Calculated properties

tetragonal VNi3Zn2 [P4/mmm, no. 123] | DFT (r2SCAN) | E_f -0.23 eV atom⁻¹
orthorhombic Cu6OF11 [Amm2, no. 38] | DFT (r2SCAN) | E_f -1.67 eV atom⁻¹
triclinic Ag2InPaI8 [P-1, no. 2] | r2SCAN+rVV10 | E_f -0.67 eV atom⁻¹
monoclinic Ru(Se2O5)(SeO4) [Cc, no. 9] | DFT (r2SCAN) | E_f -0.71 eV atom⁻¹
ScFeIr [Imma] | DFT (r2SCAN) | E_f -0.67 eV atom⁻¹
tetragonal HgCo(SeCN)4 [I-4, no. 82] | DFT (r2SCAN) | E_f 0.24 eV atom⁻¹
triclinic C14H13ClCuN2O6 [P-1, no. 2] | r2SCAN+rVV10 | E_f -0.39 eV atom⁻¹
rhombohedral Bi3Mg2Nb3O14 [R-3m, no. 166] | DFT (r2SCAN) | E_f -2.36 eV atom⁻¹